crystal	space group	theory	density of electronic states g(E) within roughly 0.2 eV on either side of the Fermi level [states/eV per atom]
cubic GaCoRuZr	F-43m, No. 216	r2SCAN	0.100